DFT results

Formula; Space group; Case; Theory; Remark; Result
TaWMo2As4; Pmm2; -; GGA-PBEsol; -; electronic density of states near the Fermi level (within about 0.4 eV) 0.522 states/eV per atom
BaCaSn2O6; Pm; -; MACE-MPA-0 (machine-learned potential); -; E_form -2.3 eV per atom
Pb2HfTiO6; P4/mmm; at 5 GPa; GGA-PBE; -; lowest zone-center optical phonon frequency (negative if imaginary) -192.1 cm⁻¹
Al6PAs3Sb2; Cm; at 2 GPa; PET-OMAD-S (machine-learned potential); -; atomic volume 24 Å^3/atom
In2PAs; R3m; -; PET-OMat-S (machine-learned potential); -; atomic volume 28 Å^3/atom
RbFeV2O7; P2/c; -; r²SCAN; -; magnetization M 0.0 μ_B/atom
γ-Si3N4; Fd-3m; -0.5% biaxial strain in the (001) plane; GGA-PBEsol; -; "total energy per atom referenced to zero strain 0.799 meV per atom; average in-plane stress (tensile positive) -3.036 GPa"
GdErV2O8; I-4m2; -; r²SCAN; doubtful: the run may have ended in a false, metastable or unconverged electronic or spin state; "electronic density of states near the Fermi level (within about 0.4 eV) 0.235 states/eV per atom; degree of spin polarisation around E_F -100 %"
SbNb2PO10; Pm; -; GGA-PBE; doubtful; m_h* (harmonic average over directions) 5.459 m_e
alpha-WO3; P4/nmm; -3% biaxial strain in the (001) plane, other dimensions held; GGA-PBE; -; lowest zone-center optical phonon frequency (negative if imaginary) -171.4 cm⁻¹
CsNaF2; R-3m; +1.5% biaxial strain in the (0001) plane; revPBE; -; calculated minimum direct band gap 5.352 eV
Mg2LaNbO6; C2/m; -; GGA-PBE; -; avg. NN distance at the Mg site (5 neighbors) 2.047 Å